First-principles data

| compound | case | theory | remark | binding energy of the Ir 4f7/2 photoemission line (zero at the Fermi level, calibrated using one measured line) [eV] | iridium 4f7/2 core-electron binding energy shift (ΔCEBE) from the same level in the substrate [eV] |
|---|---|---|---|---|---|
| bare Ir(111) surface | surface Ir atom (bonded to 9 Ir, and to 2 C of the adsorbate; 0.1 Å above the adsorbate-free surface's top heavy atom; one of 2 alike) beside intact adsorbed pyridine, adsorption density 0.98 nm⁻² | PBEsol ΔSCF on r²SCAN+rVV10 geometries | its lab check passed, but had no case like this | 60.62 | -0.19 |